{"formula": "SrLaIr4Ge4", "sg": "#123", "xc": "HSE12s", "DOS within ~0.4 eV of E_F [states/eV per atom]": 0.294}
{"formula": "Rh4PtAl5", "sg": "#123", "case": "neutral missing Al atom (site 3 of 3), periodic cell with 40 atoms", "xc": "GGA-PBEsol", "DOS within ~0.4 eV of E_F [states/eV per atom]": 0.294}
{"formula": "MgZr6Al", "sg": "#123", "xc": "BLYP", "DOS within ~0.4 eV of E_F [states/eV per atom]": 0.999}
{"formula": "Ag2CrO2", "sg": "P-3m1", "case": "neutral O vacancy, 35-atom cell", "xc": "r²SCAN", "DOS within ~0.4 eV of E_F [states/eV per atom]": 0.297, "near-E_F spin polarization [%]": 77.99, "cell spin magnetic moment [Bohr magnetons]": 20.92, "largest local magnetic moment (spin contribution) [Bohr magnetons]": 2.549}
{"formula": "CaRuO3 (calcium ruthenium trioxide)", "sg": "#63", "case": "substitutional Pt impurity at the Ru site, site fraction 1/6", "xc": "r2SCAN+SOC", "DOS within ~0.4 eV of E_F [states/eV per atom]": 0.566}
{"formula": "Sc3InS", "sg": "#221", "case": "neutral missing Sc atom, periodic cell with 40 atoms", "xc": "HSE06", "DOS within ~0.4 eV of E_F [states/eV per atom]": 0.444}
{"formula": "MgTi4InC2", "sg": "#187", "case": "substitutional Pb impurity at the Mg site, site fraction 1/4", "xc": "HSE06", "DOS within ~0.4 eV of E_F [states/eV per atom]": 0.329}
{"formula": "NbPd12Al3", "sg": "P4/mmm", "xc": "r²SCAN", "DOS within ~0.4 eV of E_F [states/eV per atom]": 0.525}
{"formula": "TbFe4Al8", "sg": "#139", "xc": "HLE17", "DOS within ~0.4 eV of E_F [states/eV per atom]": 0.658, "near-E_F spin polarization [%]": -54.20, "largest local magnetic moment (spin contribution) [Bohr magnetons]": 5.268}
{"formula": "TaMo3Se6Te2", "sg": "#1", "case": "neutral missing Mo atom (site 3 of 3), periodic cell with 24 atoms", "xc": "HSE12s", "DOS within ~0.4 eV of E_F [states/eV per atom]": 0.321}
{"formula": "Sc4CSeS2", "sg": "#139", "xc": "LDA (VWN)", "DOS within ~0.4 eV of E_F [states/eV per atom]": 0.378}
{"formula": "YCuAl2", "sg": "#12", "case": "substitutional Ta impurity at the Y site (20-fold site), site fraction 1/9", "xc": "r2SCAN+SOC", "DOS within ~0.4 eV of E_F [states/eV per atom]": 0.465}
{"formula": "Ca5SbP2", "sg": "#140", "case": "neutral Sb antisite on the Ca site (3-fold site), periodic cell with 32 atoms", "xc": "LDA", "DOS within ~0.4 eV of E_F [states/eV per atom]": 0.268}
{"formula": "NbPd2Al", "sg": "P4/mmm", "case": "Si substituting for Al, 1 in 8", "xc": "HSE06", "remark": "doubtful: the average over energy may be far from the value at the Fermi level itself, and can even change the other way", "DOS within ~0.4 eV of E_F [states/eV per atom]": 0.497}
{"formula": "Ti3VWC5", "sg": "#160", "xc": "r²SCAN", "DOS within ~0.4 eV of E_F [states/eV per atom]": 0.350}
{"formula": "Y4In2O", "sg": "#11", "xc": "r²SCAN", "DOS within ~0.4 eV of E_F [states/eV per atom]": 0.536}
{"formula": "SrPt2Zn3", "sg": "#191", "case": "neutral interstitial O atom, periodic cell with 36 atoms", "xc": "HSE12s", "DOS within ~0.4 eV of E_F [states/eV per atom]": 0.281}
{"formula": "YNiGe", "sg": "#62", "xc": "r2SCAN+rVV10", "DOS within ~0.4 eV of E_F [states/eV per atom]": 0.533}
{"formula": "Mg3Ni4P4", "sg": "C2/m", "case": "neutral Ni-on-Mg antisite (6-fold site), 33-atom cell", "xc": "HSE06", "DOS within ~0.4 eV of E_F [states/eV per atom]": 0.285}
{"formula": "Mn3Fe4Pd3Ni4", "sg": "P4mm", "xc": "GGA-PBEsol", "DOS within ~0.4 eV of E_F [states/eV per atom]": 0.940, "near-E_F spin polarization [%]": -38.80, "G_Hill [GPa]": 76.59, "isotropic Young's modulus in the Voigt–Reuss–Hill (VRH) scheme [GPa]": 200.9, "stiffness matrix element C11 [GPa]": 294.3, "stiffness matrix element C12 [GPa]": 60.33}
{"formula": "Ge2Si3C3", "sg": "#6", "case": "substitutional N impurity at the C site (site 1 of 3), site fraction 1/12", "xc": "LDA", "DOS within ~0.4 eV of E_F [states/eV per atom]": 0.165}
{"formula": "Ti3Ta2C4", "sg": "#12", "case": "substitutional Mo impurity at the Ta site, site fraction 1/6", "xc": "GGA-PBEsol", "DOS within ~0.4 eV of E_F [states/eV per atom]": 0.337}
{"formula": "Y2Sc4As3Te3", "sg": "#2", "xc": "HSE06", "DOS within ~0.4 eV of E_F [states/eV per atom]": 0.359, "alloy formation enthalpy from the R-3m parent compounds Sc2AsTe and Y2AsTe [meV atom⁻¹]": 15.28}
{"formula": "ThCd2", "sg": "P6/mmm", "case": "In substituting for Cd, 8.33% In", "xc": "HSE06", "DOS within ~0.4 eV of E_F [states/eV per atom]": 0.624}